formula & symmetry & case & method & remark & result \\
\hline
amorphous In-Ga-Zn oxide (In:Ga:Zn = 1:4:1) & - & Zn atom (bonded to 4 O; 2.50 Å from the defect) at interstitial H (charge +1; as a hydroxyl; nearest metals Ga at 2.5 Å, Zn at 2.5 Å, In at 3.0 Å, Ga at 3.4 Å and In at 3.4 Å) & r2SCAN & such values missed their lab check; a learned potential made the glass & C_Q(⁶⁷Zn) 22.9 MHz; asymmetry parameter of the nuclear quadrupole interaction 0.25 \\
c-In2O3 & - & P-on-In substitution, charge +2, on the In site with 6 O at 2.13 to 2.23 Å, atom: O with 1 P at 1.59 Å and 3 In at 2.37 to 2.44 Å, 1.6 Å from the defect & PBEsol ΔSCF on r2SCAN geometries & such values missed their lab check & O 1s core-level shift (CLS) referenced to the ideal bulk crystal 2.10 eV \\
CoCl2 (10-14) surface & - & reaction Co* + CO(g) → Co(CO)* at a top Co atom (originally bonded to 5 Cl), surface area of 1.49 nm² per cell & ωB97M-V//r2SCAN+rVV10 & not checked against measurements; another spin state is close in energy & reaction energy of the ligand's uptake -0.30 eV \\
CH3C(CH)(CH2)NH2/β-Mo2N(001) (mixed Mo/N termination) & - & - & r2SCAN+rVV10//rev-vdW-DF2 & the same calculation in rev-vdW-DF2 missed its lab check & formation energy relative to CH4(g), NH3(g) and H2(g) 2.14 eV \\
free-standing rock-salt (Fm-3m) MgO(210) slab with 19 cation layers & - & adsorbate-free & r2SCAN+rVV10 & not checked against measurements & mean cation–O bond length for 4-coordinate O at the surface 2.06 Å; mean net Bader charge of surface O coordinated to 4 metal atoms -1.66 e; mean cation–O bond length for 5-coordinate O at the surface 2.04 Å; mean net Bader charge of surface O coordinated to 5 metal atoms -1.66 e \\
rutile TiO2 & P4_2/mnm & Ti-site vacancy adjacent to an O-site vacancy, charge -1, spin 1/2, about C1 symmetry, nucleus: O with 2 Ti at 1.75 to 1.86 Å, 2.77 Å from the atom with the most spin & PBEsol on HSE06 geometries & this charge is never the stable one & ¹⁷O hyperfine coupling (A_xx + A_yy + A_zz)/3 -3.74 MHz; ¹⁷O dipolar hyperfine coupling T (A∥ = a_iso + 2T) -5.21 MHz; ¹⁷O NQCC -0.85 MHz; N↑ − N↓ in the atom's Voronoi cell 0.034 electrons \\
interfacial Ag in the Cu(111)/N-TaN(0001) coincidence interface (N-terminated TaN, WC structure type) & - & Γ = 1/0.66 atoms/nm², 4:3 interface supercell, twisted by 30°, TaN lattice strained -0.6% and -0.6% & r2SCAN & not checked against measurements; an idealized interface, with no sites tried inside the TaN; the fracture surfaces are metastable; the host has moments that may be an artifact & ΔE_seg (free surface) for a solute moving from a bulk Cu substitutional site onto the TaN fracture surface, negative if bound 0.23 eV \\
clean (100) surface of silicon with p(2×2) ordering of buckled dimers & - & C atom (bonded to 2 O and C, and to Si of the surface) of intact adsorbed CF3COOH, adsorbed at an areal density of 0.85/nm² & r2SCAN+rVV10 & at best metastable, as a reacted form is lower & minimum C–O bond length 1.39 Å; longest C–O bond length 1.42 Å; C–C bond length 1.53 Å; adsorbate–surface C–Si bond length 1.99 Å; vertical distance above the highest heavy atom of the adsorbate-free surface 1.4 Å \\